DFT results

In3GaAl4O12 in R3, at 5 GPa | PBEsol | relative volume change: -2.466 %
TiWAl intermetallic in P-6m2, at 5 GPa | PBEsol | relative volume change: -2.731 %